First-principles data

formula, symmetry, system, method, remark, result
PtSe2/Ga2Se3 heterobilayer with polar α-In2Se3-type Ga2Se3, -, "1×1-on-1×1 heterostructure, misfit strain in the polar layer, its tetrahedral side in contact, its dipole directed toward PtSe2", optB86b-vdW, not checked against measurements, vacuum-aligned VBM (upper-side vacuum) -5.024 eV; CBM energy referenced to the top-surface vacuum level -4.462 eV
β-Si3N4, -, "Ir at the Si position (Ir_Si), total magnetic moment 0 μB for q = -3 and 1 μB for q = -4", HISS, a lower electronic state was found; an unsure charge correction; such values missed their lab check, FWHM at 0 K of the luminescence from hole capture by a centre of charge -4 0.51 eV
the reaction NCCHO* → HCO* + CN* on Cu(111), -, -, RPBE//rev-vdW-DF2, "the reactant is unbound in this method, so this means little", forward activation barrier from the adsorbed reactant 0.84 eV
(101) surface of α-cristobalite SiO2 with a single-silanol density of 4.9 nm⁻², -, "Si atom (in ClH2OSi; bonded to H, O and Cl, and to O of the surface) of the adsorbed product of the step O-SiHCl2* + H2O → O-SiHCl(OH)* + HCl (earlier: SiHCl3 binds at O-H and loses Cl as HCl), coverage = 0.61/nm2", r2SCAN+rVV10, the product may have lower forms, bonded Si–H distance 1.46 angstrom; bonded Si–O distance 1.63 angstrom; bonded Si–Cl distance 2.05 angstrom; Si–O(surf) bond length 1.61 angstrom; z coordinate relative to the highest non-hydrogen atom of the slab without adsorbate 1.5 angstrom
Si2N2O, Cmc21, "N on O's site next to O on N's site, charge 0, C1 symmetry", RPBE at r2SCAN's lattice, -, ⟨d(N–Si)⟩ over 2 Si neighbors of the defect N 1.624 angstrom; ⟨d(O–Si)⟩ over 2 Si neighbors of the defect O 1.745 angstrom
NHN adsorbed on the Pt (111) facet, -, -, RPBE//rev-vdW-DF2, the same calculation in rev-vdW-DF2 missed its lab check, formation energy referenced to gas-phase NH3 and H2 2.59 eV
"InGaZnO4 (amorphous, low density, 5.53 g/cm³)", -, "O atom (bonded to 1 In and 3 Zn at 1.93 to 2.22 Å), melt-quench model no. 7, without defects", r2SCAN, such values missed their lab check; a learned potential made the glass, ¹⁷O quadrupolar coupling constant C_Q 1.62 MHz; electric field gradient asymmetry parameter 0.55
a-HfO2 (6.7 OH/nm²), -, "reaction Hf(NMe2)4 → HfC8H24N4(H)* (in which the surface's O-H bond parts, with what it took from the surface in brackets; Hf(NMe2)4 = tetrakis(dimethylamido)hafnium) at a full inhibitor layer of aniline (bound by aniline + OH* → C6H6N* + H2O; 4.2 per nm²), supercell area 1.19 nm², p_gas = 10 Pa", transition-state theory on ωB97M-V//r2SCAN+rVV10, not checked against measurements; one patch of a glass that a learned potential made; with estimated vibrations, "Arrhenius activation energy of the reaction from the adsorbed state at 250 °C 1.30 eV; lg(k/s⁻¹) for the reaction starting from the adsorbed state, 250 °C -3.5; log₁₀ of the forward reaction rate per surface site (s⁻¹) at 250 °C, back reaction ignored -11.7"
amorphous Ga-Zn oxide (Ga:Zn = 1:5), -, hydroxyl's O at interstitial H (charge +1), r2SCAN ΔSCF, a learned potential made the glass; some sites include a lasting rearrangement of the glass, 1σ spread of the O 1s core-level binding-energy shift over 8 sites 0.31 eV
transition state of the gas-phase oxidative addition Ir(acac)(CO)2 + HCl → IrH(acac)Cl(CO)2, -, singlet path; acac: acetylacetonate, ωB97X-D3(BJ), -, abs(ν_imag) 695 1/cm; Hirshfeld group charge Q of the atoms originating from the first reactant 0.22 e
polar orthorhombic (Pca21) Hf0.5Zr0.5O2 with Ba on 6.25% of the cation sites and Ta on 12.5% of the cation sites, -, "stress-free, one quasi-random Hf13Zr13Ta4Ba2O64 cell", r2SCAN+rVV10, -, average QTAIM atomic charge of Ta 3.03 e; average QTAIM atomic charge of Hf 2.72 e; average QTAIM atomic charge of Zr 2.68 e; average QTAIM atomic charge of Ba 1.53 e; average QTAIM atomic charge of O -1.34 e
"SiH3 adsorbed on (111)-oriented, Ni/Si-terminated NiSi after prior adsorption of 5.2 CH3 per nm²", -, 1.16 nm² of surface per periodic cell, RPBE//rev-vdW-DF2, the same calculation in rev-vdW-DF2 missed its lab check on clean surfaces, formation energy referenced to gas-phase SiH4 and H2 0.36 eV; ΔE_ads relative to the clean surface (positive = weaker adsorption) 0.89 eV
clean GaAs(001)-c(4×4)α, -, "reaction As2(g) → As2* (adsorption of a growth species), 1.28 nm² cell", RPBE//r2SCAN+rVV10, not checked against measurements, E_ad (< 0 for a bound adsorbate) -0.35 eV
gas-phase reaction MnH(CO)5 → Mn(CO)5 + H, -, -, a collision-limit estimate on ωB97M-V//PBE0-D3(BJ), not checked against measurements, "log10(k∞,max/s⁻¹) at 200 °C -14.6; log10(k∞,max/s⁻¹) at 300 °C -9.1; log10(k∞,max/s⁻¹) at 400 °C -5.2"
GaN, P63mc, "magnesium on the gallium site at the undissociated basal-plane screw dislocation, Burgers vector 1/3⟨11-20⟩, line along ⟨11-20⟩, core structure: shuffle set, in the middle of a six-membered ring, one defect per 12.7 Å of line", r2SCAN, this method missed its lab check in Si, binding energy to the dislocation in charge state -1 (positive = attractive) 0.70 eV
MoCp2 adsorbed on Mo(321), -, -, rev-vdW-DF2, this method missed its lab check, "ΔE_f (vs. Mo(s), CH4(g), H2(g)) 7.36 eV"
one Mo atom on free-standing monolayer 1T-PtSe2 with one Pt vacancy, -, at the transition state for passing through, r2SCAN+rVV10, -, deformation energy of the sheet 2.13 eV
polar o-ZrO2 with 6.25% of the cations replaced by In and 1.56% of the O sites left vacant as compensation, -, "(001) thin film under 0% biaxial strain, one quasirandom Zr30In2O63 supercell", r2SCAN+rVV10, not checked against measurements, "mean strain-clamped static permittivity, electronic plus ionic 24.6; static dielectric constant normal to the film at fixed strain 27.2; average high-frequency dielectric constant ε_∞ 5.00; low-frequency dielectric constant along [100], the long axis, at constant strain 20.8; static dielectric constant along b at fixed strain 25.8; ε_33^S (static, polar axis c) 27.2"
isolated Ne⁰–Ba⁰ atom pair, -, lowest-energy electronic state found, scalar-relativistic r2SCAN, -, energy separation of the two lowest-lying electronic configurations found at an internuclear distance of 2.8 Å 0.46 eV; energy separation of the two lowest-lying electronic configurations found at an internuclear distance of 3 Å 0.46 eV; energy separation of the two lowest-lying electronic configurations found at an internuclear distance of 3.25 Å 0.45 eV; energy separation of the two lowest-lying electronic configurations found at an internuclear distance of 3.5 Å 0.46 eV
SiFI adsorbed on Si-terminated ZrSi2(021) (axes c < a < b), -, -, RPBE//rev-vdW-DF2, the same calculation in rev-vdW-DF2 missed its lab check, "formation energy (gas-phase reference states: HF, SiH4, HI, H2) -2.15 eV"
clean RuAl(110) surface after uptake of 12.0 F atoms/nm², -, simulation cell with a 1.00 nm² cross-section parallel to the surface, r2SCAN+rVV10, "a rebuilt layer, which a real surface needn't reach; from a provisional projection; r2SCAN+rVV10's magnetism here may be an artefact", "initial-state average ICOHP of the back bonds to Al left unbroken, for surface Ru that gains 1 added F neighbours -1.85 eV; ⟨ICOHP⟩ of intact Ru–Al backbonds, after modification, surface Ru with 1 added F -1.05 eV"
an isolated pair of neutral As and Kr atoms, -, "lowest electronic state found, head-on collision, by centre-of-mass energy", scalar-relativistic CCSD(T), not checked against measurements, turning-point distance for a collision energy of 1000 eV 0.613 angstrom
4H-SiC, -, "Mg at the Si position (Mg_Si), 4H polytype, charge +1, spin 3/2, on the quasi-cubic site of Si, about C3v symmetry, nucleus: Si with 4 C at 1.88 to 1.89 Å, 2.93 Å from the atom with the most spin", r2SCAN on HSE06 geometries, the isotropic part lacks core polarization, Fermi-contact hyperfine coupling a for silicon-29 -1.74 MHz; axial component b of the ²⁹Si hyperfine tensor (A∥ = a + 2b) -0.18 MHz
amorphous In-Ga-Zn oxide (In:Ga:Zn = 2:1:2), -, "Ga atom (bonded to 4 O; 3.93 Å from the defect) at an O vacancy holding one H (charge -1; as H on metal; the missing O was bonded to 2 In and 2 Zn; nearest metals Zn at 2.0 Å, In at 2.1 Å, In at 2.3 Å, Zn at 2.4 Å and Ga at 2.7 Å)", r2SCAN, "not checked against measurements; a learned potential made the glass; it may ionize in a larger cell; metals trap two of the electrons, and in HSE06 such forms are almost never as stable as charge +1; without the cell's charged background, about 0.2 eV higher per unit of positive charge; with the core hole its sign may differ", "Ga 1s binding energy shift without final-state effects, relative to the Ga average in the defect-free film 0.09 eV; initial-state chemical shift of the Ga 1s XPS binding energy from the same atom's defect-free value 0.17 eV"
W2CoB2, Immm, "crystal structure from r²SCAN, cell edges a, b, c in order of increasing length", r2SCAN with spin–orbit coupling, -, average Fermi velocity 3.94 ×10⁵ m/s
reactant complex of the gas-phase ligand exchange Ru(dmpd)2 + Al(CH3)3 → Ru(dmpd)(CH3) + Al(dmpd)(CH3)2, -, "singlet; dmpd: 2,4-dimethylpentadienyl", ωB97X-D3(BJ), -, "ΔS(298 K, 1 bar) relative to separated reactants -176.7 J/(mol K); Hirshfeld group charge Q of the atoms originating from the first reactant 0.18 e"
cleavage of the Ga–O bond by H2SO4 in water for the Ga(OH)2(H2O)-OGa(OH)2(H2O) cluster model of Ga2O3, -, "3 extra explicit H2O, [preassociated etchant] = 1 M, via initial coordination of the entering group to the metal", PBE0-D3(BJ)/SMD//B3LYP-D4, "this method missed its lab check; includes the metal's uptake of water; the metal may hold too few waters; forms with a further bridge, which can be much lower, were left out", "Gibbs free energy of the reactant complex relative to the separated reactants at 25 °C -40.5 kJ/mol; relative Gibbs energy of TS1 (Ga-O formation, 25 °C, separated reactants taken as zero) -14.7 kJ/mol; G(intermediate) − G(separated reactants) at 25 °C (bond intact, new non-aqua ligand on the metal) -59.2 kJ/mol; Gibbs free energy of TS2 (Ga–O bond cleavage) relative to the separated reactants at 25 °C -3.0 kJ/mol; relative Gibbs energy of the post-reaction complex (25 °C, separated reactants as zero) -38.6 kJ/mol"
dissociation of SiClOC(CH3)(CHC(CH3)(O))* into SiOC(CH3)(CHC(CH3)(O))* and Cl* on Ru/Si-terminated RuSi(110) (CsCl structure), -, -, RPBE//rev-vdW-DF2, not checked against measurements, "reaction energy E_rxn, non-interacting separate adsorbates 0.42 eV"
tetragonal (P42/nmc) Hf0.5Zr0.5O2 with La on 6.25% of the cation sites and compensating vacancies on 1.56% of the O sites, -, "clamped to the polar phase's (111) plane at -2% biaxial strain, in its own lowest orientation, one quasi-random Hf15Zr15La2O63 cell", HSE06 on r2SCAN+rVV10 geometries, "not checked against measurements; the tetragonal cell is distorted, and is tetragonal only on average", "E_HOMO − E_HOMO(polar Pca2_1 film), anion-aligned -0.06 eV; conduction-band-minimum shift from the polar Pca21 film's value, anion-aligned 0.50 eV"
reaction Ru(EtCp)(dmpd)* → Ru(cyclo[C(CH2CH2)CHCHCHCH])(dmpd)* + H* on Ru(10-11), -, "dmpd: 2,4-dimethylpentadienyl", rev-vdW-DF2, -, "stretched C-H bond length in the TS geometry (bond breaking) 1.56 angstrom; ν‡ (magnitude of the imaginary frequency, fixed slab) 951 1/cm; total net Bader charge of the adsorbed species in the TS geometry -0.35 e; ZPVE correction to the forward barrier height -0.18 eV"
interstitial H in amorphous In-Zn oxide (In:Zn = 1:2), -, "charge 0, with H bonded to Zn at 1.66 Å, Zn at 1.80 Å, and 2.38 Å from the nearest O", r2SCAN, a learned potential made the glass, Bader charge of H -0.33 e
gas-phase dissociation ZnEt2(py)⁺ → ZnEt2 + pyridine⁺, -, py: pyridine, ωB97M-V//ωB97X-D3(BJ), not checked against measurements, ΔE_diss(0 K) 2.64 eV